PBEsol predicts that AuGaTe2 (I-42d) (+3.6% uniaxial strain along [110], other dimensions held) has a lowest optical phonon at the zone centre (negative if imaginary) of 23.98 cm⁻¹.
PET-MAD-S 1.6 (machine-learned potential) gives NbHfN₂ (Pmm2, #25) a lowest optical phonon at the zone centre (negative if imaginary) of 166.0 cm⁻¹.
PBEsol gives Al₂RbCsS₄ (C2, #5) (-3% strain along [010], no Poisson relaxation) a lowest optical phonon at the zone centre (negative if imaginary) of 35.79 cm⁻¹, a mean electronic relative permittivity of 3.677 and a long-wavelength refractive index (mean over directions) of 1.918.
r²SCAN predicts that In₃Ga₃As₄Bi₂ (P3m1, #156) has a lowest optical phonon at the zone centre (negative if imaginary) of 20.20 cm⁻¹.